DFT results

When Nb<sub>5</sub>TaC<sub>3</sub>Se<sub>6</sub> [Cm, monoclinic] is calculated with PET-OMat-S (machine-learned potential) (remark: doubtful: it includes the strain energy of another functional's geometry), the enthalpy of mixing ΔH<sub>mix</sub> from the R-3m end members Nb<sub>2</sub>CSe<sub>2</sub> and Ta<sub>2</sub>CSe<sub>2</sub> is -2.946 meV atom⁻¹.